Computed values

We ran HISS on fluorine substituting for oxygen in amorphous gallium zinc oxide with Ga:Zn = 1:5 (O site, pre-defect bonds 1.82/1.84 Å to Ga and 1.98 Å to Zn, EF = EC, vs. ½F₂ and ½O₂) (remark: a learned potential made the glass; not checked against measurements; one site in one model; the ion has left its site, so it's more like an interstitial near a neutral vacancy) and found that its defect formation energy E^f[X^q] for q = -1 is -0.07 eV.
We ran rev-vdW-DF2 on r2SCAN+rVV10 geometries on Y on pristine free-standing 1L h-BN (single atom) (remark: not checked against measurements) and found that its activation energy for penetration of the sheet from the site where it lands is 5.86 eV.
We ran r2SCAN+rVV10 on Mo(110), with half a layer of O in threefold hollows (2×1), after adsorbing 14.3 F per nm² (1.12 nm² cell) (remark: a rebuilt layer, which a real surface needn't reach; this method missed its lab check on level shifts) and found that its work function is 6.75 eV and its ΔΦ relative to the unmodified surface is 1.58 eV.
When an O atom (neighbours Ga at 1.82 Å (which has 4 O), Zn at 2.01 Å (5 O), In at 2.10 Å (6 O)) in amorphous In-Ga-Zn oxide (In:Ga:Zn = 1:2:1) (defect-free, quenched sample 3, 1 eV broadening, energy scale calibrated to ZnO's measured peak) is calculated with r2SCAN with half a core hole (remark: such values missed their lab check; a learned potential made the glass), the O K-edge absorption threshold (taken at a cross-section of 0.25 Mb) is 531.85 eV, the O K-edge XAS centroid (528–548 eV) is 538.93 eV, the position of the 1st of 3 absorption peaks at the O K edge is 536.0 eV, the O K-edge photoabsorption peak location (no. 2 of 3) is 538.1 eV and the O K-edge photoabsorption peak location (no. 3 of 3) is 540.1 eV.
When an O atom (of a hydroxyl; neighbours In at 2.20 Å (which has 6 O), In at 2.27 Å (6 O), In at 2.37 Å (5 O); H at 0.977 Å; 0.98 Å from the defect) at interstitial H (charge +1; as a hydroxyl; nearest metals In at 2.5 Å, In at 2.7 Å, In at 2.7 Å, In at 2.9 Å and In at 3.2 Å) in amorphous ternary oxide containing indium and gallium in a mole ratio of 3 to 1 (broadening width 1 eV, energies corrected to reproduce the experimental peak in ZnO) is calculated with LAK with a full core hole on r2SCAN geometries (remark: not checked against measurements; a learned potential made the glass), the σ_peak (O K-edge absorption, 1st of 3 peaks) is 1.63 Mb, the O K-edge absorption cross section at the 2nd of 3 peaks is 0.75 Mb and the peak absorption cross section σ_peak at the oxygen K edge (3rd peak out of 3) is 0.40 Mb.
We ran r2SCAN+rVV10 on layered hexagonal (held flat) AlN with Y on 16.7% of the cation sites (clamped to the wurtzite phase's (0001) plane at -1% biaxial strain, one quasi-random Al40Y8N48 cell) (remark: not checked against measurements) and found that its energy difference from the wurtzite film, E − E_film(wurtzite) is 466.1 meV per formula unit.
We ran rev-vdW-DF2 on PH adsorbed on Ru/Si-terminated CsCl-type RuSi(110) and found that its net QTAIM charge on the adsorbate is -0.54 e, its work-function difference between the surface with and without the adsorbate, one adsorbate per 0.97 nm² is -0.05 eV and its largest harmonic frequency of the adsorbed species is 1427 cm⁻¹.
When the loss of one H atom from adsorbed AlH₃ to the Al/Ir-terminated IrAl(110) surface, leaving AlH₂* and H* is calculated with harmonic transition-state theory on rev-vdW-DF2 (remark: this method missed its lab check on barriers), the base-10 logarithm of the reactive sticking coefficient at 300 °C is 0.0.
When wurtzite GaN alloyed with Gd at 8.33% of the cation sites ((0001) film, εxx = εyy = -3%, single SQS cell (Ga₄₄Gd₄N₄₈), single ferroelectric domain) is calculated with r²SCAN (remark: not checked against measurements), the C11 is 354 GPa, the C12 is 167 GPa, the C13 is 120 GPa, the C33 is 387 GPa and the C44 is 75 GPa.
We ran r2SCAN+rVV10 on HBr adsorbed on a bare amorphous InGaZnO₄ slab (coverage 0.86 per nm², reacted: split into Br (on Zn) and H (on O), 1 Br-H bond opened) (remark: one small patch, and a learned potential made the glass) and found that its shortest interfacial Br-Zn bond, adsorbate Br to substrate Zn is 2.44 Å and its shortest interfacial H-O bond, adsorbate H to substrate O is 0.98 Å.
We ran B3LYP-D4/C-PCM with 12 explicit outer waters on the ZnF₃(OH)(H₂O)²⁻ ion in water solution (trigonal-bipyramidal geometry, singlet state) and found that its d_avg(Zn–F) is 2.007 Å, its average Zn–OH bond length is 1.956 Å, its mean bond length ⟨Zn–Ow⟩ is 2.326 Å, its number of hydrogen bonds accepted from the solute by outer-shell water molecules is 2 and its number of HOH···solute hydrogen bonds from the outer waters is 10.
We ran RPBE-D3//r2SCAN+rVV10 on XeF₂ adsorbate on a clean TiO₂(101) substrate (anatase phase) (molecular adsorbate, areal density 0.86 nm⁻²) (remark: not checked against measurements; at best metastable, as a reacted form is lower in r2SCAN+rVV10) and found that its binding energy to the surface (negative if bound) is -0.56 eV.
We ran RPBE on pseudomorphic Pt on bare cubic TaN(100) (remark: the same calculation in r2SCAN+rVV10 missed its lab check on wetting; includes a change of the substrate itself; a soft, vacancy-free slab, unlike the real crystal; the slab's layers can slide, which moves energies by 0.2 eV) and found that its ΔE per atom for adding monolayer 3 from unstrained bulk metal is -0.01 eV.
We ran ωB97M-V//ωB97X-D3(BJ) on the product complex of the gas-phase reaction Hf(CH3O)(MeCp)2(CH3) + HOSiH2OSiH2OH → Hf(OSiH2OSiH2OH)(CH3O)(MeCp)(CH3) + MeCpH (singlet; second reactant: a molecular model of a pair of neighbouring silanols; surface modeled: silica; MeCpH: 1-methylcyclopentadiene) (remark: not checked against measurements) and found that its enthalpy change from the free reactants at 298 K is -79.0 kJ/mol.
When Ni substituting for Ga in monoclinic Ga₂O₃ (octahedral Ga site, charge -1, 2 unpaired electrons, no free-carrier scattering, 1e20 defects/cm³) is calculated with PBEsol (partly with r2SCAN force constants) + T-matrix and Boltzmann transport (remark: the same calculation in r2SCAN missed its lab check on dopants that give free carriers; the defect's scattering is probably a little low; leaves out scattering by the defect's spin or reorientation), the mode-averaged phonon-defect scattering rate at ν = 1.5 THz is 0.27 ns⁻¹, the mode-averaged phonon-defect scattering rate at ν = 2 THz is 1.0 ns⁻¹, the mode-averaged phonon-defect scattering rate at ν = 3 THz is 5.5 ns⁻¹, the mode-averaged phonon-defect scattering rate at ν = 4 THz is 19 ns⁻¹ and the mode-averaged phonon-defect scattering rate at ν = 6 THz is 26 ns⁻¹.
When 2D monolayer MoS₂ with substituted S sites at an areal density of 0.7 nm⁻² (2 O per site) (lateral cell area of 1.40 nm²) is calculated with RPBE//r2SCAN+rVV10, the ΔV_vac relative to the unmodified surface, referenced to the bulk-like potential in the slab interior is 0.34 eV.
When the gas-phase dissociative ionization e⁻ + MgCl(OH) → MgCl + OH⁺ + 2 e⁻ is calculated with B2GP-PLYP-D3(BJ)//ωB97X-D3(BJ) (remark: not checked against measurements), the thermochemical reaction threshold ΔE(0 K) is 17.51 eV.
We ran PBEsol on rescaled r2SCAN geometries on a free-standing 2.18 nm thick (111) film of NiSi2 (space group Fm-3m) (21 atomic layers, both faces Si-terminated and cut 0.78 Å above the next Ni layer) (remark: not checked against measurements) and found that its formation energy per atom relative to the parent bulk crystal at 0 K is 0.092 eV/atom and its excess energy per unit nominal surface area at 0 K is 1.23 J m⁻².
When interstitial O in wurtzite GaN (space group P63mc) (net spin 1 μB at charge -1 and 0 μB at charge -2, in a metastable form at charge -1) is calculated with HISS (remark: one charge is never the lowest (negative U)), the ΔQ in the one-dimensional configuration coordinate diagram (-1/-2) is 2.99 amu^½ Å and the maximum atomic displacement between charge states -1 and -2 is 0.32 Å.
We ran HSE06 on r2SCAN+rVV10 geometries on Pca2₁ HfO₂ ((011) film, biaxial strain ε = +1%, uniform switching, spacer layer becoming polar and polar layer becoming spacer) (remark: not checked against measurements) and found that its polarization switching barrier is 84.7 meV per formula unit.
When the aqueous reaction in which H₃PO₄ breaks the Sn-O bond of the Sn(OH)₃-OSn(OH)₂CH₃ cluster (a model for a tin-oxo metal oxide resist) (3 extra explicit H2O, [etchant] = 1 M, incoming ligand coordinates to the metal first) is calculated with ωB97M-V/SMD//B3LYP-D4 (remark: this method missed its lab check; no saddle was found, so a constrained structure stands in for it; in ωB97M-V/SMD it lies below a neighboring minimum, so is no barrier from that side; includes the metal's uptake of water; the metal may hold too few waters; forms with a further bridge, which can be much lower, were left out), the free energy of the second transition state (Sn–O bond breaking) relative to the isolated reactants at 25 °C is -37.6 kJ/mol.
When Hf₀.₅Zr₀.₅O₂:Sc (Pca2₁, 12.5% cation-site substitution, 3.12% of O sites vacant for charge balance) (biaxially strained (+2%) (001) film, one Hf₁₄Zr₁₄Sc₄O₆₂ special quasi-random supercell, monodomain state, direction 1 the long axis and direction 3 the polar axis, with P measured from fluorite) is calculated with DFT-LDA (remark: not checked against measurements), the piezoelectric coefficient e33 is -1.40 C/m2, the piezoelectric coefficient e31 is -0.51 C/m2, the piezoelectric coefficient e32 is -1.18 C/m2, the piezoelectric coefficient e15 is -0.10 C/m2 and the piezoelectric coefficient e24 is 0.66 C/m2.
We ran r²SCAN on an In atom (bonded to 6 O at 2.07 to 2.24 Å) in amorphous mixed oxide of indium, gallium and zinc in the atomic proportions 3:1:2 (pristine, quenched model 3) (remark: such values missed their lab check, which had only other elements; a learned potential made the glass) and found that its ¹¹⁵In quadrupolar coupling constant C_Q is -161 MHz and its EFG tensor asymmetry is 0.76.
We ran B3LYP-D4/C-PCM on the third transition state in the aqueous cleavage of the Si-N bond of Si(SiH3)(NH2)2-NHSiH3 (a cluster model of silicon-rich nitride) by HF (3 further explicit waters, etchant at 1 mol/L, associative path; at this point: Si-O forms) and found that its interatomic distance r(Si-N) for the bond to the departing group is 1.745 Å, its imaginary frequency magnitude is 115 cm⁻¹, its incipient Si–O bond length is 2.663 Å and its attack angle relative to the bond to the leaving group is 173 deg.